DFT results

When an Y substitutional in germanium (Ge) (at the measured lattice, charge +1, atom: Ge with 3 Ge at 2.40 to 2.63 Å and 1 Y at 2.69 Å, 2.6 Å from the defect) is calculated with HSE06 ΔSCF on r2SCAN geometries (remark: such values missed their lab check; one k-point can split like atoms by about 0.3 eV), the EB(Ge 2p) − EB(Ge 2p, perfect crystal) is -0.40 eV.